* HfSc₆Se₈ (Fm-3m): r2SCAN magnetic moment 0.00 μB per atom